Calculated properties

| Crystal | Space group | Functional | Real part ε_1 of the complex permittivity for 633 nm light | Absorptive part ε_2 of the complex permittivity for 633 nm light |
|---|---|---|---|---|
| magnesium | I4/mmm, #139 | r2SCAN | -30 | 7.4 |
| Cu3Zr4 | I4/mmm, #139 | r2SCAN | 3.4 | 27 |
| Sr3CaZn8 | R3m | r2SCAN | -15 | 7.4 |
| Rh8Zn5B4 | Cmmm | r2SCAN | 1.1 | 18 |